Simulation summary

1. Ti2NbPt [P42/mmc]: r2SCAN meta-GGA ΔE<sub>f</sub> -0.65 eV/atom
2. BaRu2Ga2B [P4/mmm]: r2SCAN meta-GGA ΔE<sub>f</sub> -0.47 eV/atom